Au6AlGe2 (C2/m)
functional: DFT (r2SCAN)
E_form: 0.00 eV atom⁻¹

Mn2P2S7 (C2)
functional: DFT (r2SCAN)
principal component of the electric field gradient at the manganese site: 2.78 ×10²¹ V/m²
electric field gradient asymmetry η at the manganese nucleus: 0.86
magnitude of e²qQ/h at the Mn site: 22.2 MHz
frequency of the uppermost Mn NQR line: 6.01 MHz
principal component of the electric field gradient at the phosphorus site: -3.04 ×10²¹ V/m²
electric field gradient asymmetry η at the phosphorus nucleus: 0.81

MgPtF6 (R-3)
functional: DFT (r2SCAN)
elastic stiffness C11: 65.3 GPa
elastic stiffness C12: 0.9 GPa
elastic stiffness C13: 34.3 GPa
elastic stiffness C33: 91.1 GPa
elastic stiffness C44: 51.0 GPa
elastic stiffness C14: -22.9 GPa

Ti6O2N (Pnnm)
functional: DFT (r2SCAN)
partial DOS of Ti 3d states at E_F per eV and Ti atom: 0.60
partial DOS of O 2p states at E_F per eV and O atom: 0.051
partial DOS of N 2p states at E_F per eV and N atom: 0.062

Cs2NaPrF6 (Fm-3m)
functional: r2SCAN shifted to the HSE06 gap
energy at which direct absorption first reaches 10 per micrometre: 9.51 eV
direct optical absorption coefficient α at λ = 589 nm: 0.00 per μm
ideal solar cell efficiency for a 0.5 μm thick absorber with direct absorption only: 0.0 %

Li2LaAtO6 (R-3)
functional: DFT (r2SCAN)
E(VB) − E(VB−1): 0.00 eV

CuCr4Se8 (F-43m)
functional: DFT (r2SCAN)
magnetisation μ_0M: 0.44 T
spin polarization ratio at the Fermi level: 33 %

MnP4O11 (P21/c)
functional: r2SCAN+U
shear elastic modulus: 26.4 GPa
Young's modulus of elasticity: 63.9 GPa
lateral contraction ratio ν: 0.21
ρ: 2.65 g/cm3
K: 33.3 GPa
universal anisotropy factor A_U: 0.77

Zr2PtBe2 (P4/mbm)
functional: DFT (r2SCAN)
unscreened free-carrier plasma energy ħω_p: 3.50 eV
lowest principal unscreened plasma frequency: 2.08 eV
lowest volume plasmon energy E_p: 15.64 eV
percentage of solar radiation absorbed by an opaque slab: 44 %
light transmittance τ_v of a 10 nm layer: 22 %
hyperbolic spectral bandwidth Δ(ħω): 0.00 eV

LiAc2BiS5 (Cmc21)
functional: DFT (r2SCAN)
average volume per atom: 24.5 Å³/atom

RhSn4 (P3121), Sn-119 Mossbauer data
functional: DFT (r2SCAN)
⟨δ⟩ relative to CaSnO3 or SnO2: 2.30 mm/s

Mg6CdIn (P-6m2)
functional: DFT (r2SCAN)
optical reflectivity R at 450 nm: 86 %
optical reflectivity R at 550 nm: 85 %
optical reflectivity R at 633 nm: 84 %
optical reflectivity R at 650 nm: 84 %